DFT results

Rh (fcc) sigma-9 (221)[1-10] symmetric tilt boundary containing Al, substituted for Rh where the boundary is most open, one solute atom per 0.87 nm² of grain boundary
functional: DFT (r2SCAN)
remark: this method missed its lab check
segregation energy from a substitutional site in bulk Rh (negative if bound): 0.07 eV

Si at the coincidence interface of Rh(111) with Ti-terminated TiN(111), substituting on the most open Rh site, one solute atom per 1.00 nm², matched at 16:13 surface cells, rotated by 13.9°, TiN strained by -0.4% and -0.4%
functional: DFT (r2SCAN)
remark: not checked against measurements; an idealized interface, with no sites tried inside the TiN
segregation energy from a substitutional site in bulk Rh (negative if bound): 0.40 eV

Ti at the coincidence-lattice interface between Rh(111) and Si-terminated 3C-SiC(111), substitutional at the most loosely packed Rh site, 0.75 nm² per solute, 4:3 supercell matching, rotation 30°, in-plane strain in SiC of 0.7% and 0.7%
functional: DFT (r2SCAN)
remark: not checked against measurements; an idealized interface, with no sites tried inside the SiC
segregation energy from a substitutional site in bulk Rh (negative if bound): 1.01 eV

Si at the Rh(111)/TaN(0001) coincidence interface with N-terminated WC-type TaN, solute on the most compressed Rh site, one per 1.00 nm², 16:13 cell match, 13.9° rotation, TaN strain 1.5% and 1.5%
functional: DFT (r2SCAN)
remark: not checked against measurements; an idealized interface, with no sites tried inside the TaN
segregation energy from a substitutional site in bulk Rh (negative if bound): -0.28 eV